Q: What does HSE06-D3(BJ)//r2SCAN+rVV10 give for the etch step (*CH2)SiF3 + HF(g) → *CH3 + SiF4(g) (HF breaking the last Si-C back bond) on α-cristobalite SiO2(101) with 4.9 single silanols per nm² (1.63 nm² cell) (remark: not checked against measurements)?
A: The reactant adsorption energy (negative if bound) is -0.58 eV, the overall reaction energy (isolated reactants to isolated products) is -0.93 eV, the final-state energy relative to the separated reactants (products still adsorbed) is -1.15 eV and the desorption energy of the gas-phase product is 0.21 eV.

Q: What does HSE06-D3(BJ)//r2SCAN+rVV10 with a CCSD(T) cluster correction give for the etch step (*Si)2(*SiBr)SiBr + MeOH(g) → (*Si)2(*SiBr)Si(OCH3) + HBr(g) (MeOH replacing Br) on Si(100)-(2×1):Br with one Br per dimer atom (supercell cross-section 1.18 nm²) (remark: not checked against measurements)?
A: The reactant adsorption energy (negative if bound) is -0.21 eV, the overall reaction energy (isolated reactants to isolated products) is 0.13 eV, the final-state energy relative to the separated reactants (products still adsorbed) is -0.10 eV and the desorption energy of the gas-phase product is 0.23 eV.